DFT results

amorphous organosilicate dielectric (SiCOH) averaging 0.33 methyl groups per silicon atom (simulated as Si$_{30}$C$_{10}$O$_{55}$H$_{30}$), reaction Si-CH3 + CH3OH → Si-OCH3 + CH4 of one molecule with one Si-CH3 bond, at one 1.83 Å bond picked as typical, with the attacked Si bonded to O at 1.61, O at 1.62, O at 1.64 and C at 1.83 Å, and the leaving C to 3 H and 1 Si at angles of 110°, 111° and 112° to the bond, at the transition state by r2SCAN+rVV10 (remark: the glass is a bond-switching model) -> partial charge of the attacked silicon from Bader analysis 3.21 e, AIM charge on the departing carbon atom -0.62 e, QTAIM charge of the molecule's O atom -1.33 e, Bader charge of the transferred hydrogen 0.56 e
B- and P-doped silica glass with B:P:Si = 3:2:14 (simulated as Si$_{28}$B$_{6}$P$_{4}$O$_{75}$), reaction Si-O + HBr → Si-Br + H-O of one molecule with one Si-O bond, pristine network before the molecule arrives, at one representative 1.62 Å bond from the attacked Si in its SiO4 unit to the leaving O, which bridges 2 Si at 142° by r2SCAN+rVV10 (remark: the glass is a bond-switching model) -> partial charge of the attacked silicon from Bader analysis 3.28 e, AIM charge on the departing oxygen atom -1.63 e
a-SiOCN containing 11 at.% H (Si$_{40}$O$_{40}$N$_{18}$C$_{10}$H$_{14}$ cell), reaction Si-N + HBr → Si-Br + H-N of one molecule with one Si-N bond, at one 1.73 Å bond picked as typical, with the attacked Si bonded to 3 O and 1 N, and the leaving N to 3 Si at angles of 115° and 122° to the bond, before the molecule comes by r2SCAN+rVV10 (remark: the glass is a bond-switching model) -> partial charge of the attacked silicon from Bader analysis 3.21 e, AIM charge on the departing nitrogen atom -2.33 e
amorphous phase of Hf$_{2}$Si$_{2}$O$_{5}$N$_{2}$, reaction Si-N + H2 → Si-H + H-N of one molecule with one Si-N bond, at one 1.78 Å bond picked for a low product, with the attacked Si bonded to 3 O and 1 N, and the leaving N to 3 Si at angles of 116° and 120° to the bond, before the molecule comes by r2SCAN+rVV10 (remark: a learned potential made the glass) -> partial charge of the attacked silicon from Bader analysis 3.21 e, AIM charge on the departing nitrogen atom -2.30 e